crystal  space group  theory  remark  result
aluminum antimonate  P3121, no. 152  SevenNet-0 (machine-learned potential)  -  enthalpy of formation -1.9 eV atom⁻¹
Zn3SeC3  P-6m2, no. 187  DFT (r2SCAN)  -  electronic DOS in a window of about ±0.2 eV centered on the Fermi energy 0.253 states/eV per atom
Cs2CoRhS4  Imm2, no. 44  PET-OMat-S (machine-learned potential)  doubtful: it relaxed to a cell whose proportions differ from the given one's by over 8%  enthalpy of formation -0.7 eV atom⁻¹
CaAcGaO4  I4mm  r²SCAN+D3(BJ)  -  effective mass of electrons 0.56 m0